Simulation summary

Crystal & Space group & System & Functional & Remark & Result \\
\hline
FeIr2Rh & Pmm2 & (110) surface, 4.3 Å film & r²SCAN & not the ground state; doubtful: it includes the strain energy of another functional's geometry & γ$_{surf}$ 2.16 J m-2 \\
YCaSeS & R3m & - & GGA-PBEsol & without LO-TO splitting & top zone-centre optical mode 281 cm-1 \\